Simulation summary

DFT-PBEsol run on C54 TiSi2 with As substituted on Si sites at the (131) twin boundary, one impurity atom per 0.73 nm², a being the shortest cell edge and c the longest (remark: not checked against measurements) finished: min E_seg vs. substitutional solute in bulk TiSi2 (E_seg < 0: segregation favored) = -0.03 eV
LAK on r²SCAN geometries run on amorphous InGaZnO4 (cooled at 270 K/ps), Ga atom (with a share of the trapped electrons; neighbours O at 1.83, 1.86 and 1.89 Å; nearest metal In at 2.63 Å; 3.99 Å from the defect) at interstitial H (charge -1; as a hydroxyl; nearest metals Ga at 2.2 Å, Ga at 2.3 Å, Ga at 2.6 Å, Zn at 2.7 Å and Ga at 2.8 Å) (remark: such values missed their lab check; a learned potential made the glass; metals trap two of the electrons, and in HSE06 such forms are almost never as stable as charge +1; includes a lasting rearrangement of the glass; the sign means little, as η is near 1) finished: C_Q (e²qQ/h) of ⁷¹Ga = -10.0 MHz, electric field gradient asymmetry parameter = 0.92
HSE06 on r²SCAN geometries run on amorphous In-Ga-Zn oxide (In:Ga:Zn = 4:2:3), O atom (bonded to 1 In, 1 Ga and 1 Zn; 3.03 Å from the defect) at an O vacancy holding one H (charge -1; as H on metal; the missing O was bonded to 3 In and 1 Zn; nearest metals In at 2.2 Å, In at 2.2 Å, Zn at 2.3 Å, In at 2.3 Å and Ga at 3.2 Å) (remark: such values missed their lab check; a learned potential made the glass; it may ionize in a larger cell; metals trap two of the electrons, and in HSE06 such forms are almost never as stable as charge +1) finished: oxygen-17 quadrupolar coupling C_Q = 5.08 MHz
ωB97M-V/SMD//B3LYP-D4 with no outer waters run on [Cu(C6H4O2)2]²⁻(aq), square planar, doublet, ligand bound by 4 phenolic O; ligand, in any protonation state: catecholate finished: IAO net charge q(Cu) = 1.36 e, mean intrinsic atomic orbital charge per catecholate ligand = -1.68 e, atomic spin population of copper = 0.70